Simulation summary

## CF + I⁺ + 2e⁻ channel in the electron ionization of gas-phase CFI
PBE0-D3(BJ)//ωB97X-D3(BJ) results
0 K thermochemical limit for the reaction: 12.39 eV